Simulation summary

Formula	Symmetry	System	Functional	Result
Lu$_4$O	Pm$\bar{3}$m, #221	-	GGA-PBEsol	B$_0$ 74 GPa
AlMg$_2$O$_8$Sc$_3$	R$\bar{3}$m, #166	-	LDA	theoretical bandgap energy 4.1 eV
PbS$_3$SeSn$_3$	Amm2, #38	-	GGA-PBEsol	cell volume per atom 25 Å³ per atom
AuCu$_3$Zn$_4$	P4/mmm, #123	in the unit cell of Pt$_3$AuZn$_4$	WC	DOS within ~0.2 eV of E$_F$ 0.280 states/eV per atom
ordered Rb$_{0.5}$Li$_{0.5}$HI$_2$	I222, #23	-	r²SCAN	m$_e$* 1.14 mₑ
ordered Mg$_{0.2}$Cd$_{0.8}$S	I$\bar{4}$m2, #119	-	r²SCAN	elastic-constant Debye temperature T$_D$ 235.7 K
Ba$_2$BrInO$_3$	P4/nmm, #129	biaxially strained by -2% in the (001) plane	GGA-PBEsol	static k value 20
In3GaSe4	Cmcm	-	TPSS	theoretical direct band gap 0.594 eV
BaZnGa	Imm2	on the lattice of SrZnGa	GGA-PBEsol	resistivity ρ at 300 K 101 μΩ-cm
Ba2MnH7	Cm	on the lattice of Ba2ReH7	HISS+SOC	theoretical direct band gap 3.654 eV
CsCuNa$_2$O$_2$	I4/mmm, #139	-	DSH	theoretical direct band gap 5.196 eV
ordered Sn$_{0.25}$Ge$_{0.25}$Si$_{0.5}$O$_2$	C2/m, #12	-	GGA-PBEsol	theoretical direct band gap 2.532 eV